Co in place of W at the WSi2(110) (tetragonal) / TiN(111) (Ti-terminated) coincidence interface (0.71 nm² of interface per solute atom, surface cell ratio 4:9, relative rotation 0.2°, residual TiN strain 1.2% / 0.4%) was studied in r²SCAN (remark: not checked against measurements; an idealized interface, with no sites tried inside the TiN; the conductor would break within itself first), where its free-surface segregation energy from a substitutional site in bulk WSi2 (negative if bound), solute on the WSi2 fracture surface equals -2.67 eV.